Computed values

We ran the study of a defect (r2SCAN+rVV10, against HSE06's band edges) on substitutional Bi on the Cd site in Cd$_3$Te$_2$S [#156] and found that its defect's formation energy in mid-gap, under the growth that favours it is 0.50 eV and its defect's formation energy in mid-gap on its cheapest site, under the growth that favours it is 0.50 eV. We ran the study of a defect (r2SCAN, against HSE06's band edges) on an interstitial Mg atom in pyrochlore-type Sc$_2$Si$_2$O$_7$ and found that its defect's formation energy in mid-gap, under the growth that favours it is 3.27 eV and its interstitial's formation energy in mid-gap, from its element is 1.52 eV. When an interstitial N atom in ZrSi$_2$O$_6$ [#15] is calculated with the study of a defect (r2SCAN, against HSE06's band edges), the defect's formation energy in mid-gap, under the growth that favours it is 5.18 eV and the interstitial's formation energy in mid-gap, from its element is 4.15 eV. We ran the study of a defect (r2SCAN, against HSE06's band edges) on interstitial Co in Ag2InBSe4 [I-4] and found that its defect's formation energy in mid-gap, under the growth that favours it is 2.20 eV and its interstitial's formation energy in mid-gap, from its element is 1.41 eV. We ran the study of a defect (r2SCAN+rVV10, against HSE06's band edges) on substitutional Mg on the In site in InAl$_2$As$_3$ [#9] and found that its defect's formation energy in mid-gap, under the growth that favours it is 0.18 eV and its defect's formation energy in mid-gap on its cheapest site, under the growth that favours it is 0.18 eV. When interstitial Ga in MgHg2CdS4 [I-42m] is calculated with the study of a defect (r2SCAN+rVV10, against HSE06's band edges), the defect's formation energy in mid-gap, under the growth that favours it is 0.85 eV and the interstitial's formation energy in mid-gap, from its element is -0.59 eV. We ran the study of a defect (r2SCAN, against HSE06's band edges) on an interstitial O atom in Ag$_3$Sn$_2$Ge$_3$P$_6$ [#217] and found that its defect's formation energy in mid-gap, under the growth that favours it is 1.74 eV and its interstitial's formation energy in mid-gap, from its element is -1.42 eV. We ran the study of a defect (r2SCAN, against HSE06's band edges) on interstitial Fe in Cu2HgSnS4 [I-42m] and found that its defect's formation energy in mid-gap, under the growth that favours it is 1.82 eV and its interstitial's formation energy in mid-gap, from its element is 0.97 eV. When an interstitial Na atom in hexagonal GeSb$_4$Te$_7$ [#164] is calculated with the study of a defect (r2SCAN+rVV10, against HSE06's band edges), the defect's formation energy in mid-gap, under the growth that favours it is 0.90 eV and the interstitial's formation energy in mid-gap, from its element is -0.85 eV. We ran the study of a defect (r2SCAN, against HSE06's band edges) on interstitial Zn in Zn2TaN3 [Cmc21] and found that its defect's formation energy in mid-gap, under the growth that favours it is 2.44 eV and its interstitial's formation energy in mid-gap, from its element is 2.44 eV. When an interstitial H atom in SiP$_2$O$_7$ [#176] is calculated with the study of a defect (r2SCAN, against HSE06's band edges), the defect's formation energy in mid-gap, under the growth that favours it is 2.13 eV. We ran the study of a defect (r2SCAN, against HSE06's band edges) on an interstitial Mg atom in red lead (Pb$_3$O$_4$) and found that its defect's formation energy in mid-gap, under the growth that favours it is 2.62 eV and its interstitial's formation energy in mid-gap, from its element is -2.65 eV. When an interstitial Cl atom in ordered Ge$_{0.5}$Si$_{0.5}$O$_2$ [#152] is calculated with the study of a defect (r2SCAN, against HSE06's band edges), the defect's formation energy in mid-gap, under the growth that favours it is 3.72 eV and the mid-gap cost of interstitial Cl from its element is 2.52 eV. We ran the study of a defect (r2SCAN, against HSE06's band edges) on Sb on Si's site in 2H-SiC [P63mc] and found that its defect's formation energy in mid-gap, under the growth that favours it is 3.21 eV. We ran the study of a defect (r2SCAN, against HSE06's band edges) on Sn on Se's site in Bi4O4Se3 [Amm2] and found that its defect's formation energy in mid-gap, under the growth that favours it is 4.01 eV and its defect's formation energy in mid-gap on its cheapest site, under the growth that favours it is 3.92 eV. When substitutional Ba on the Sn site in Al$_2$SnO$_5$ [#63] is calculated with the study of a defect (r2SCAN, against HSE06's band edges, with one trapped carrier's self-interaction removed), the defect's formation energy in mid-gap, under the growth that favours it is 6.14 eV. We ran the study of a defect (r2SCAN, against HSE06's band edges, with one trapped carrier's self-interaction removed) on substitutional Sn on the Ti site in TiSi$_2$O$_6$ [#15] and found that its defect's formation energy in mid-gap, under the growth that favours it is 0.24 eV and its defect's formation energy in mid-gap on its cheapest site, under the growth that favours it is 0.24 eV. When substitutional Sn on the Sb site in SbS$_2$ [#12] is calculated with the study of a defect (r2SCAN+rVV10, against HSE06's band edges), the defect's formation energy in mid-gap, under the growth that favours it is 0.38 eV. When an interstitial H atom in β-Ca$_3$Al$_2$N$_4$ is calculated with the study of a defect (r2SCAN+rVV10, against HSE06's band edges), the defect's formation energy in mid-gap, under the growth that favours it is 1.06 eV. We ran the study of a defect (r2SCAN, against HSE06's band edges) on substitutional Na on the Bi site in Bi$_3$Al$_5$O$_{12}$ [#230] and found that its defect's formation energy in mid-gap, under the growth that favours it is -1.31 eV and its defect's formation energy in mid-gap on its cheapest site, under the growth that favours it is -1.31 eV. We ran the study of a defect (r2SCAN, against HSE06's band edges) on an interstitial Zn atom in Ba$_5$Sc$_6$O$_{14}$ [#36] and found that its defect's formation energy in mid-gap, under the growth that favours it is -0.19 eV and its interstitial's formation energy in mid-gap, from its element is -0.26 eV. We ran the study of a defect (r2SCAN, against HSE06's band edges) on substitutional Al on the Si site in Cu$_2$ZnSiTe$_3$S [#8] and found that its defect's formation energy in mid-gap, under the growth that favours it is 0.23 eV and its defect's formation energy in mid-gap on its cheapest site, under the growth that favours it is 0.23 eV. We ran the study of a defect (r2SCAN+rVV10, against HSE06's band edges) on an interstitial Cl atom in MgIn$_2$SnAs$_4$ [#121] and found that its defect's formation energy in mid-gap, under the growth that favours it is 2.64 eV and its interstitial's formation energy in mid-gap, from its element is 0.00 eV. When an interstitial Ag atom in BaCaSi [#62] is calculated with the study of a defect (r2SCAN, against HSE06's band edges), the defect's formation energy in mid-gap, under the growth that favours it is 0.89 eV. We ran the study of a defect (r2SCAN, against HSE06's band edges) on substitutional Cu on the Zn site in Zn$_2$Mo$_3$O$_8$ [#186] and found that its defect's formation energy in mid-gap, under the growth that favours it is 0.75 eV. We ran the study of a defect (r2SCAN+rVV10, against HSE06's band edges) on an interstitial H atom in ordered HgSe$_{0.2}$S$_{0.8}$ [#156] and found that its defect's formation energy in mid-gap, under the growth that favours it is 0.40 eV. We ran the study of a defect (r2SCAN, against HSE06's band edges) on an interstitial Ge atom in Cd$_5$ZnO$_6$ [#12] and found that its defect's formation energy in mid-gap, under the growth that favours it is -1.26 eV and its interstitial's formation energy in mid-gap, from its element is -2.19 eV. When C on As's site in Ca2CdAs2 [Cm] is calculated with the study of a defect (r2SCAN+rVV10, against HSE06's band edges), the defect's formation energy in mid-gap, under the growth that favours it is 2.66 eV. When interstitial N in MgHg2CdSe4 [I-42m] is calculated with the study of a defect (r2SCAN+rVV10, against HSE06's band edges), the defect's formation energy in mid-gap, under the growth that favours it is 3.81 eV and the interstitial's formation energy in mid-gap, from its element is 2.78 eV. We ran the study of a defect (r2SCAN, against HSE06's band edges) on an interstitial Fe atom in perovskite YGaO$_3$ [#62] and found that its defect's formation energy in mid-gap, under the growth that favours it is 3.74 eV and its interstitial's formation energy in mid-gap, from its element is 3.74 eV. When substitutional P on the S site in AgGa$_5$S$_8$ [#216] is calculated with the study of a defect (r2SCAN, against HSE06's band edges), the defect's formation energy in mid-gap, under the growth that favours it is 1.08 eV. When an interstitial N atom in AgCuHgGeTe$_4$ [#82] is calculated with the study of a defect (r2SCAN, against HSE06's band edges), the defect's formation energy in mid-gap, under the growth that favours it is 3.58 eV and the interstitial's formation energy in mid-gap, from its element is 2.55 eV.